Task: estimate the r2SCAN+rVV10 result for Cs₂K₂CdAs₂ (R3̄m).
Answer: volume 42.5 Å3/atom

Q: What does r2SCAN give for Sr₂Cu₂ZrS₅ (C2/m)?
A: The B/G is 1.82, the speed of sound (longitudinal) is 4.94 km s⁻¹, the sound velocity vT (shear mode) is 2.78 km s⁻¹, the Debye sound velocity vD is 3.09 km s⁻¹, the Debye temperature (ΘD) is 336 K and the minimum phonon thermal conductivity is 0.78 W/m-K.

Q: What does r2SCAN give for Rb₂Nb₃O₅Cl₇ (C2/c)?
A: The number of electrons in occupied 4p states per Rb atom is 6.0, the normalized first moment of the occupied Rb 4p projected density of states about the VBM is -8.39 eV, the number of electrons in occupied 4d states per Nb atom is 2.6, the normalized first moment of the occupied Nb 4d projected density of states about the VBM is -3.26 eV, the number of electrons in occupied 2p states per O atom is 4.7 and the normalized first moment of the occupied O 2p projected density of states about the VBM is -2.52 eV.

Q: What does r2SCAN+rVV10 give for RbPaBi2 (R-3m)?
A: The Vzz(Bi) is 11.4 ×10²¹ V/m², the asymmetry parameter η of the Bi EFG tensor is 0.00, the modulus of the bismuth nuclear quadrupole coupling e²Qq/h is 117 MHz and the highest pure quadrupole resonance frequency of bismuth is 19.4 MHz.

Task: estimate the r2SCAN result for SrCu₂GeP (I4mm).
Answer: number of electrons in occupied 3p states per P atom 4.2 and EF-referenced center of mass of the occupied P 3p partial DOS -3.93 eV

Task: estimate the r2SCAN+rVV10 result for Rb₄VS₄ (P4₂/nmc).
Answer: modulus of the vanadium nuclear quadrupole coupling e²Qq/h 8.04 MHz, highest pure quadrupole resonance frequency of vanadium 1.72 MHz, Vzz(S) 2.41 ×10²¹ V/m², asymmetry parameter η of the S EFG tensor 0.64, modulus of the sulfur nuclear quadrupole coupling e²Qq/h 4.05 MHz and highest pure quadrupole resonance frequency of sulfur 2.16 MHz

Q: What does r2SCAN give for MgNi₇ (Fm3̄m)?
A: The volume is 11.0 Å3/atom.

Q: What does r2SCAN give for IrAu₃Zn₄ (P4/mmm) (remark: metallic, and in good metals electrons carry most of the heat)?
A: The B/G is 4.15, the speed of sound (longitudinal) is 3.74 km s⁻¹, the sound velocity vT (shear mode) is 1.60 km s⁻¹, the Debye sound velocity vD is 1.81 km s⁻¹, the Debye temperature (ΘD) is 218 K and the minimum phonon thermal conductivity is 0.63 W/m-K.

Q: What does r2SCAN+rVV10 give for Ba2ScSnSe5 (Cmc21)?
A: The volume is 28.9 Å3/atom.

Q: What does r2SCAN give for La2Au2Ga (P4/mbm)?
A: The theoretical energy gap including spin-orbit interaction is 0.00 eV.

Task: estimate the r2SCAN result for Sr₄Ga₂O₇ (P2₁/c).
Answer: shear modulus of elasticity 39.2 GPa, Young modulus 100 GPa, Poisson's ratio 0.28, density ρ 4.99 g cm⁻³, hydrostatic bulk modulus 73.4 GPa and universal anisotropy index A^U 0.40

Task: estimate the r2SCAN result for Ca₃P₄O₁₃ (C2/c).
Answer: b-axis electron effective mass 0.49 m_0, effective mass mn* for electrons 12° away from [101] 0.53 m_0 and effective mass mn* for electrons 10° away from [101̄] 0.58 m_0

Task: estimate the r2SCAN+rVV10 result for LaPTe (P2₁/m).
Answer: Bader partial charge averaged over La sites 1.65 e, Bader partial charge averaged over P sites -0.66 e and Bader partial charge averaged over Te sites -0.99 e

Q: What does r2SCAN+rVV10 give for LiBaLaCl₆ (P3̄1c)?
A: The heat of formation is -2.65 eV atom⁻¹.

Q: What does r2SCAN give for La3Ni2Ru4 (P-1)?
A: The mean La Bader volume is 19.4 Å3, the mean Ni Bader volume is 14.7 Å3 and the mean Ru Bader volume is 18.6 Å3.

Task: estimate the r2SCAN result for the Mössbauer signal from 193Ir nuclei in Zr₂Ni₃Ir₃ (Pmmm).
Answer: average isomer shift relative to Ir metal 0.96 mm/s